Calculated properties

At the CCSD(T) with measured sublimation enthalpies level, the reaction Rh(EtCp)(CO)2(g) → Rh(s) + cyclo[C(CHCH3)CHCHCHCH](g) + 2 CO(g) + 1/2 H2(g) shows a change in enthalpy on reaction, ΔH, at 298 K of 1.85 eV. According to ωB97M-V with measured sublimation enthalpies and rev-vdW-DF2's formation energy of the solid, the reaction 2 MoOCl4(g) + 7/2 SiH4(g) → MoSi2(s) + MoO2Cl2(g) + 3/2 SiCl4(g) + 7 H2(g) (remark: this method missed its lab check) has a change in enthalpy on reaction, ΔH, at 298 K of -7.87 eV.